Simulation summary

Zr2IrGa2 intermetallic (P4/mnc, #128) | r²SCAN | volume: 17.6 Å³/atom
Mg2ZnMoO6 (R3) | r²SCAN | elastic constant (C11): 239 GPa | elastic constant (C12): 88.6 GPa | elastic constant (C13): 18.5 GPa | elastic constant (C33): 122 GPa | elastic constant (C44): 40.0 GPa | elastic constant (C14): 16.4 GPa
Cs2GdYO4 (cesium gadolinium yttrium oxide) (P-3m1, #164) | r2SCAN shifted to the HSE06 gap | refractive index at long wavelengths: 1.92 | electronic permittivity: 3.70 | refractive index at 589 nm: 1.96 | birefringence at long wavelengths: 0.048 | birefringence at 589 nm: 0.048 | Abbe number: 37
Ni5Ir3 intermetallic (P4/mmm, #123) | r²SCAN | volume: 12.1 Å³/atom
BaAgSb2 (barium silver antimonide) (P4/nmm, #129) | r2SCAN+rVV10 | states at Fermi level with spin-orbit coupling: 0.70 per eV per atom
Na2Ca2IrO6 (sodium calcium iridium oxide) (C2/m, #12) | r²SCAN | calculated least direct gap: 1.18 eV | calculated band gap with spin-orbit coupling: 0.96 eV
LaRhPdGa2 (P4/nmm) | r²SCAN | field gradient Vzz (Pd): -2.71 ×10²¹ V/m² | field gradient's asymmetry (Pd): 0.00 | quadrupole coupling size (Pd): 43.2 MHz | highest NQR line (Pd): 13.0 MHz
C9H12Br2CuN4O3 (P-1) | r2SCAN+rVV10 | electrons per atom (filled shells, Cu 3d): 9.3 | band centre from the valence band top (filled shells, Cu 3d): -2.53 eV | electrons per atom (filled shells, C 2p): 2.5 | band centre from the valence band top (filled shells, C 2p): -5.81 eV | electrons per atom (filled shells, O 2p): 4.7 | band centre from the valence band top (filled shells, O 2p): -4.49 eV
AuSnSe2 (gold tin selenide) (R-3m, #166) | r²SCAN | states at the Fermi level: 0.21 per eV per atom
C12H7BrCl2O3S (P-1, #2) | r2SCAN+rVV10 | nearest neighbours (C–H): 1.08 Å | nearest neighbours (C–C): 1.39 Å | nearest neighbours (C–O): 1.39 Å | nearest neighbours (O–S): 1.43 Å | nearest neighbours (C–Cl): 1.73 Å | nearest neighbours (C–Br): 1.89 Å
Bi2TiO5 (bismuth titanium oxide) (Pnma, #62) | r²SCAN | formation energy: -2.05 eV/atom
Ca2Pt8P (calcium platinum phosphide) (Amm2, #38) | r²SCAN | plasma frequency: 3.70 eV | rms Fermi velocity: 4.87 ×10⁵ m/s | resistivity times mean free path: 18.6 ×10⁻¹⁶ Ω m² | lowest plasma frequency: 2.65 eV | highest plasma frequency: 4.76 eV | resistivity times mean free path along best axis: 11.5 ×10⁻¹⁶ Ω m²